Within r2SCAN, ordered Cd0.75Zn0.25Te0.5Se0.5 (space group Amm2, orthorhombic) (-3.6% uniaxial strain along [001], other dimensions held) is found to have a mean NN distance of 2.600 Å, a shortest bond length from Cd to its first coordination sphere of 2.619 Å and a first-shell Cd bond distance (max.) of 2.778 Å.
Within MACE-MPA-0 (machine-learned potential), Au2PdNiSi4 (space group Pm, monoclinic) is found to have an arithmetic mean of the Voigt and Reuss shear moduli of 32.86 GPa, a Hill-averaged Young's modulus of 90.35 GPa, a ν_VRH of 0.375, a v_L (polycrystal) of 4.219 km/s, a S-wave velocity of the polycrystalline material of 1.889 km/s and a θ_D^el of 256.5 K.
MoRu2Al (space group Fm-3m, cubic) was studied in LDA, where its average DOS within approximately ±0.2 eV of the Fermi level equals 0.878 states/eV per atom, its avg. Fermi velocity v_F equals 2.596 10⁵ m/s, its arithmetic mean of the Voigt and Reuss shear moduli equals 100.3 GPa, its Hill-averaged Young's modulus equals 268.7 GPa, its elastic tensor component C11 equals 379.5 GPa and its elastic tensor component C12 equals 228.5 GPa.
CsAgF3 (space group I4/mcm, tetragonal) (+1.6% biaxial strain in the (001) plane) was studied in PBEsol, where its average DOS within approximately ±0.2 eV of the Fermi level equals 0.217 states/eV per atom, its elastic strain energy equals 1.146 meV atom⁻¹ and its avg. in-plane stress (+ = tension) equals 0.706 GPa.
SnBr4 (space group P21/c, monoclinic) (+2.25% shear strain between [010] and [001]) was studied in LDA, where its theoretical E_g (direct) equals 2.313 eV.
Within PBE, TiSiO4 (space group I-4) is found to have a theoretical band gap E_g of 4.00 eV.
Within SevenNet-l3i5 (machine-learned potential), RuGeO4 (space group Cmmm) is found to have a B_0 of 224 GPa.
Ti2NbW3Al10 (space group P4mm, tetragonal) (-1.5% biaxial strain in the (110) plane) was studied in MS2, where its theoretical band gap E_g equals 0.00 eV.
Ga5AlP6 (space group Pm, monoclinic) (+3% biaxial strain in the (001) plane) was studied in PBEsol, where its conduction-band effective mass equals 0.18 m_e.
Within PBE, cubic perovskite YAlO3 (space group Pm-3m) (remark: doubtful: it includes the strain energy of another functional's geometry) is found to have a formation enthalpy of -3.16 eV per atom. When YAlO3 (perovskite, Pnma) is measured, the formation enthalpy is -1813.4 kJ/mol (298 K).
CoNi2B3 (space group Amm2) (+2% biaxial strain in the (001) plane) was studied in PBE, where its first-shell Co bond distance (max.) equals 2.202 Å and its ε_zz (z normal to the (001) plane) equals -1.449 %.
Within HSE06, a sheet of HfSnS2Se2 (+1.5% biaxial strain in its plane) is found to have a conduction band minimum below the vacuum level of 6.26 eV.